1. orthorhombic LuPt$_2$Si (lutetium platinum silicide) [No. 62], (2 0 1)-oriented surface: DFT-r2SCAN work function 4.28 eV